{"compound": "HfMnPd6", "space_group": "P4/mmm", "method": "GGA-PBEsol", "bulk modulus K [GPa]": 190}
{"compound": "tetragonal Ga3LaMg4", "space_group": "P4/mmm, tetragonal", "method": "HISS", "bulk modulus K [GPa]": 54}
{"compound": "tetragonal Cu3AgPt2", "space_group": "P4/mmm, tetragonal", "method": "HSE", "bulk modulus K [GPa]": 154}
{"compound": "tetragonal AlRb3F6", "space_group": "I4/m, tetragonal", "method": "PET-MAD-S 1.6 (machine-learned potential)", "remark": "doubtful: the cell is unstable against strain in DFT", "bulk modulus K [GPa]": 42}
{"compound": "hexagonal Mg5Na", "space_group": "P6/mmm, hexagonal", "method": "HSE", "bulk modulus K [GPa]": 26}
{"compound": "C6H8F4Hg2N2", "space_group": "P-1", "method": "PET-MAD-S 1.6+D3(BJ) (machine-learned potential)", "bulk modulus K [GPa]": 26}
{"compound": "hexagonal Zn4Mg6Sr", "space_group": "P-6m2, hexagonal", "method": "r²SCAN", "bulk modulus K [GPa]": 45}
{"compound": "IrIn2", "space_group": "Fm-3m", "method": "vdW-DF2", "bulk modulus K [GPa]": 76}
{"compound": "tetragonal Al2NiIr2CoHf2", "space_group": "P-4m2, tetragonal", "method": "r²SCAN", "bulk modulus K [GPa]": 199}
{"compound": "tetragonal Al4CoIr2", "space_group": "P4/mmm, tetragonal", "system": "lattice fixed to that of Cu2CoAl4", "method": "MACE-MPA-0 (machine-learned potential)", "bulk modulus K [GPa]": 232}
{"compound": "tetragonal ZnPd6Ta", "space_group": "P4/mmm, tetragonal", "method": "GGA-PBEsol", "bulk modulus K [GPa]": 203}
{"compound": "monoclinic Pt2Co5", "space_group": "C2/m, monoclinic", "method": "PET-OMat-S (machine-learned potential)", "bulk modulus K [GPa]": 111}
{"compound": "cubic Zr3MgP", "space_group": "Pm-3m, cubic", "method": "MACE-MPA-0 (machine-learned potential)", "bulk modulus K [GPa]": 87}
{"compound": "MgSnBr6", "space_group": "P312", "method": "PET-MAD-S 1.6 (machine-learned potential)", "bulk modulus K [GPa]": 32}
{"compound": "orthorhombic Zn2SbPO6", "space_group": "Cmcm, orthorhombic", "method": "PET-OMat-S (machine-learned potential)", "bulk modulus K [GPa]": 90}
{"compound": "orthorhombic AlNi2B2", "space_group": "Cmmm, orthorhombic", "method": "MACE-MPA-0 (machine-learned potential)", "bulk modulus K [GPa]": 190}